Computed values

SbTeCl, two-dimensional (2D) nanosheet
functional: DFT (r2SCAN)
remark: doubtful
ionization potential: 5.70 eV